formula & symmetry & system & method & remark & result \\
\hline
orthorhombic As$_{3}$Ga$_{8}$P$_{3}$Sb$_{2}$ & No. 38 & neutral missing Ga atom (v$_\text{Ga}$) (next to 4 P), cell size N$_{atoms}$ = 32 & PBEsol & - & calculated widest gap near the Fermi level 0.299 eV; calculated gap between filled and empty levels 0.000 eV \\
tetragonal B$_{2}$V$_{3}$ & No. 127 & Sb substituting for vanadium (Sb$_\text{V}$) (12-fold site), sublattice concentration 1/18 & SOGGA & - & density of states within about 0.4 eV of the Fermi level 0.396 states/eV per atom \\
Sn5Ge6Si5 & P3m1 & neutral Ge vacancy (site 1 of 6), 64-atom cell, from the pure elements & HSE06 & doubtful: it includes the strain energy of another functional's geometry & defect formation energy 3.60 eV \\
K2AsHF6 & P1 & neutral F vacancy (site 5 of 6), 30-atom cell & HSE06 & - & calculated widest gap near the Fermi level 2.786 eV; calculated gap between filled and empty levels 2.786 eV; net spin moment of the cell 1 μB \\
orthorhombic Al$_{2}$Co$_{10}$NbPt$_{2}$W & No. 44 & - & r2SCAN & - & density of states within about 0.4 eV of the Fermi level 0.798 states/eV per atom; spin polarisation near the Fermi level -38.83 %; largest spin moment on one atom 1.632 μB; energy of mixing from NbCo5PtAl and WCo5PtAl in the Amm2 structure 0.965 meV/atom \\
tetragonal HfO$_{6}$ScTa & No. 102 & (1 0 0)-oriented surface, thickness t = 7.2 Å & r2SCAN & - & surface energy 1.38 J/m2 \\
orthorhombic NbPtSi & No. 62 & (1 1 0)-oriented surface, thickness t = 8.2 Å & r2SCAN & - & surface energy 2.33 J/m2 \\
WAs2 & C2/m & Br substituting for As (6-fold site), 12.5% Br & rVV10 & - & density of states within about 0.4 eV of the Fermi level 0.473 states/eV per atom \\
Hf4SnS7Se3 & P3m1 & neutral Se vacancy (site 2 of 3), 45-atom cell, from the pure elements & MACE-MPA-0+D3(BJ) (machine-learned potential) & - & defect formation energy 2.96 eV \\
tetragonal GaPd$_{2}$Y$_{2}$ & No. 127 & neutral Pd on the Ga site (Pd$_\text{Ga}$), cell size N$_{atoms}$ = 30 & r2SCAN & - & mean outward shift of the defect site's first shell of neighbours 0.209 Å; largest shift of a host atom 0.238 Å \\
tetragonal Ni$_{4}$Zn & No. 87 & (1 0 1)-oriented surface, thickness t = 8.9 Å & r2SCAN & - & surface energy 2.44 J/m2 \\
trigonal Mo$_{2}$STe$_{3}$ & No. 156 & neutral missing Te atom (v$_\text{Te}$) (site 4 of 6), cell size N$_{atoms}$ = 36 & rVV10 & doubtful & net spin moment of the cell 0.124 μB; largest spin moment on one atom 0.039 μB \\
tetragonal silver metaborate & No. 122 & (1 1 0)-oriented surface, thickness t = 4.9 Å & r2SCAN & - & mean distance to the nearest neighbour 1.627 Å; distance between the film's outermost nuclei 4.293 Å; shortest distance between two atoms 1.349 Å \\
rhombohedral CdMg$_{2}$O$_{7}$Zn$_{4}$ & No. 160 & neutral missing Zn atom (v$_\text{Zn}$) (site 3 of 4), cell size N$_{atoms}$ = 42 & r²SCAN+D3(BJ) & - & net spin moment of the cell 2 μB; largest spin moment on one atom 0.354 μB \\
rhombohedral Br$_{6}$K$_{3}$La & No. 148 & Sr substituting for K (Sr$_\text{K}$) (site 1 of 2), sublattice concentration 1/12 & PBEsol & doubtful: the moment doesn't fit the electron count, so bands are partly filled on this k-mesh & net spin moment of the cell 0.563 μB; largest spin moment on one atom 0.168 μB \\
hexagonal Rh$_{2}$SnY & No. 194 & - & PBEsol & without LO-TO splitting & top optical phonon 205 cm-1 \\